Computed values

single Sr atom on freestanding monolayer 1H-WS₂ with an O_S substitutional defect in the upper face, where it lands from above / r²SCAN+rVV10 / Bader charge of Sr: 1.30 e / shortest Sr-O distance: 2.30 Å / shortest Sr-S distance: 3.10 Å / shortest Sr-W distance: 3.67 Å